Calculations on the (001) facet of elemental silicon-II (12.4 Å film) with r²SCAN (remark: doubtful) yield a DOS within ~0.2 eV of EF of 0.390 states/eV per atom.
With GGA-PBE, we obtain for the (100) facet of Si3C2Ge (space group No. 44) (4.9 Å film) a DOS within ~0.2 eV of EF of 0.523 states/eV per atom.
With GGA-PBE, we obtain for a (110)-oriented film of HfCo (about 9 Å thick, with Ga for the outermost Hf) a DOS within ~0.2 eV of EF of 0.629 states/eV per atom, a spin polarization ratio near the Fermi energy of -11.88 % and a maximum site-projected spin moment of 0.868 Bohr magnetons.
With r²SCAN, we obtain for the (100) surface of Ti2GeSi3 (space group C2) (8.5 Å film) a DOS within ~0.2 eV of EF of 0.416 states/eV per atom.
With GGA-PBEsol, we obtain for the (10-10) facet of stage-1 LiC6 (7.5 Å film) a DOS within ~0.2 eV of EF of 0.312 states/eV per atom.
With RPBE, we obtain for the (0001) facet of Ni3Sn-type Mg3Cd (10.2 Å film) a DOS within ~0.2 eV of EF of 0.491 states/eV per atom.
With GGA-PBE, we obtain for the (100) facet of PdNiGe2 (space group No. 31) (3.5 Å film) a DOS within ~0.2 eV of EF of 0.613 states/eV per atom.
With PBE+D4, we obtain for the (001) facet of TeSe (space group No. 123) (9.4 Å film) a DOS within ~0.2 eV of EF of 0.545 states/eV per atom.
With DFT-LDA, we obtain for the (001) surface of Mg2LaNi (space group Cmcm) (4.1 Å film) a DOS within ~0.2 eV of EF of 0.947 states/eV per atom.
Calculations on indium metal (space group No. 229) with GGA-PBE yield a DOS within ~0.2 eV of EF of 0.447 states/eV per atom and an average vF of 15.43 10⁵ m/s.
Calculations on the (110) facet of Al2CoCu (space group No. 123) (6.0 Å film) with DFT-LDA yield a DOS within ~0.2 eV of EF of 0.589 states/eV per atom.
Calculations on the (11-20) facet of hexagonal molybdenum monophosphide (9.6 Å film) with r2SCAN+rVV10 yield a DOS within ~0.2 eV of EF of 0.834 states/eV per atom.